Calculated properties

## a-SiO2 surface at a coverage of 4.1 OH/nm², band of the O-H stretch of hydrogen-bonded OH bonded to Hf and Si (one mode per cell) at the reacting site before the step O-H* + O-Hf(OH)3* → (O)2Hf(OH)2* + H2O (earlier: HfCl4 binds at O-H and loses Cl as HCl, then H2O replaces the grafted group's Cl with OH, releasing HCl (three times)), 1.5 nm² surface cell
rev-vdW-DF2 results
remark: such values missed their lab check in r2SCAN+rVV10; one small patch, and a learned potential made the glass
band position (harmonic approximation): 3333 cm^-1